Calculated properties

According to DFT-HSE06, lead(II) telluride [P63/mmc, hexagonal] has a computed band gap of 1.54 eV. When PbTe (rock salt, Fm-3m) is measured, the band gap is 0.32 eV (300 K).
At the PET-MAD-S 1.6 (machine-learned potential) level, CsAuZrF6 [C2] shows a formation energy of -3.01 eV per atom.
According to DFT-PBEsol, Mg4Pb2Se5S [C2/m] has a longitudinal speed of sound in a polycrystal of 4.318 km/s, a transverse speed of sound in a polycrystal of 2.445 km/s and an elastic Debye temperature of 286.9 K.
According to DFT-HSE06, Y2NBi [P4/nmm, tetragonal] (+1% equibiaxial strain in (110)) has a volume of 23.7 Å³ per atom.